Computed values

formula; space group; case; functional; remark; calculated VBM–CBM gap [eV]
Sn17Ge2; #1; -; hybrid DFT (HSE06); -; 0.22
Ba3Be4Si4B4O21; #7; -; hybrid DFT (HSE06); -; 7.85
SmScS3; Pnma; -; HSE06+D3; 4f levels left out; 0.96
Zn4AlSbTe4; #160; -; G0W0 with spin-orbit coupling; -; 2.06
ScAlSi; Cmcm; -; DFT-PBEsol; -; 0.00
CuAl2Si2As5; #1; start: HSE06; GW (G0W0@HSE06); -; 1.68
Si3As4; #12; -; hybrid DFT (HSE06); -; 1.33
Au3InO6; #12; -; hybrid DFT (HSE06); -; 2.19
PtSc6N4; I4/mmm; -; DFT (r2SCAN); -; 0.00
K2BiTi2NbO9; #25; -; hybrid DFT (HSE06); -; 3.73
Rb6PtGe2O2S6; P-1; -; rev-vdW-DF2; -; 2.15
K2Cd2W2Te4Br3Cl3; #146; -; hybrid DFT (HSE06); -; 1.44